Computed values

PBEsol ΔSCF on r²SCAN+rVV10 geometries predicts that a surface Rh atom (bonded to H and 9 Rh, and to C of the adsorbate; level with the adsorbate-free surface's top heavy atom; one of 2 alike) beside reacted SiMe3(NHSiMe3) (split into C4H13NSi2 (on Rh) and 2 × CH3 (on Rh)) on bare (111)-oriented rhodium surface (adsorbed at a surface density of 1.01 × 10¹⁴ per cm²) (remark: its lab check passed, but had no case like this; other products may be lower) has a BE(Rh 3d5/2) relative to the Fermi edge with single-line experimental calibration of 307.09 eV and an EB(Rh 3d5/2) − EB(substrate Rh 3d5/2) of -0.12 eV. RPBE//rev-vdW-DF2 predicts that *Al(C2H5)I2 → *Al(C2H5)I + *I on theta-CuAl2(001) (Al-terminated) (remark: this method puts whole depositions too far uphill) has an energy change of the surface reaction, each species adsorbed on its own of 0.08 eV. r²SCAN+rVV10 predicts that Ir3 cluster adsorbed on clean TaC(100) (adsorbed without reacting with the surface) (remark: this method missed its lab check) has an energy of the heaped or upright form less the flat-lying form of 1.24 eV. r²SCAN gives an O atom (bonded to 3 In; 2.71 Å from the defect) at an O vacancy (charge 0; the missing O was bonded to 3 In and 1 Ga; nearest metals Ga at 1.8 Å, In at 2.0 Å, In at 2.3 Å, In at 2.6 Å and Ga at 3.6 Å) in a-InGaZnO4 (remark: not checked against measurements; a learned potential made the glass; it may ionize in a larger cell; with the core hole its sign may differ) an initial-state oxygen 1s core-electron binding energy minus its mean value in the film without defects of -0.05 eV and an O 1s BE shift (initial state only, same atom, defective minus pristine) of 0.23 eV. PBEsol ΔSCF on r²SCAN+rVV10 geometries predicts that a C atom (in C5H9N2, which has no bond to the surface; bonded to 3 H and N; one of 2 alike) of reacted 1,3-dimethylimidazol-2-ylidene (turned into C5H9N2 (with H from the slab, with no bond to the surface)) on amorphous SiO2 with 4.1 OH per nm² (coverage 0.69 per nm²) (remark: not checked against measurements; one small patch, and a learned potential made the glass; the surface is metastable, as it has a lower form; other products may be lower) has a core-level C 1s binding-energy shift (relative to C bonded to 3 H and N in gaseous IMe) of 0.37 eV. LDA predicts that Hf-substituted perovskite CaTiO3 (5 Hf on Ti sites per 8 formula units) (one SQS realization, zero-stress geometry, s.g. P1) (remark: not checked against measurements) has a calculated band-gap energy of 2.9 eV. GGA-PBEsol predicts that the step along [011] on the Al-terminated (100) surface of cubic AlNi (Pm-3m) (unreconstructed, one layer high, from the vicinal (3 -1 1) surface with terraces 6.1 Å wide, lowest-energy edge termination in PBEsol at midway chemical potentials, whose least coordinated atom is Al with 7 neighbours, with 1 fewer Al atom per period than the crystal and its terraces would have, for the Ni atom with 13 neighbours within 2.98 Å) has a displacement Δz from the ideal bulk site along the outward normal of the vicinal surface of -0.02 angstrom, a mean bond strain with respect to the bulk crystal of -0.1 % and an occupied d-band center relative to the Fermi level of -2.35 eV. rev-vdW-DF2 predicts that Al(CH3)3I adsorbed on Mo(321) (remark: this method missed its lab check; some starts fell apart, so it may be short-lived) has an E_form using solid Al and CH4, HI and H2 gases as references of -1.62 eV.